V3SeI7 (P1) / r²SCAN+U+rVV10 / electron effective mass at 16° from the c axis 2.8 m₀ / effective electron mass at 13° to the b* axis 3.7 m₀ / electron effective mass at 17° from the a axis 15 m₀
MgIrTaO6 (No. 102) / HSE / calculated band-gap energy 1.65 eV
Y4P3Te (No. 194) / r²SCAN / ρλ along the worst axis 669 ×10⁻¹⁶ Ω m²
NaLi2AsBr6 (No. 146) / r²SCAN+rVV10 / formation enthalpy -1.20 eV/atom